Simulation summary

Formula, Symmetry, Method, "Near-Fermi-level density of states (DOS, window half-width ≈ 0.2 eV) [states/eV per atom]"
Sc3AlO, Cmmm, r2SCAN+D3(BJ)-ATM, 0.493